{"compound": "α-cristobalite SiO2(101) surface with 4.9 single silanol groups per nm²", "system": "C atom (in a molecule with no bond to the surface; bonded to 3 H and C; one of 4 alike) of intact adsorbed Pd(acac)2, adsorption density 0.61 nm⁻²", "method": "HSE06 ΔSCF on r²SCAN+rVV10 geometries", "remark": "not checked against measurements", "core-level C 1s binding-energy shift (relative to C bonded to 3 H and C in gaseous Pd(acac)2) [eV]": 0.15}